Within PBE, Sc$_{2}$YN$_{3}$ (P-3m1) (remark: without LO-TO splitting) is found to have a top optical phonon of 606 cm⁻¹.